Q: What does WC give for K4Au4SeS3 [Pm, #6] (remark: doubtful: it includes the strain energy of another functional's geometry)?
A: The energy relative to the composition-weighted average of KAuS and KAuSe in their Pnma forms is 0.773 meV/atom.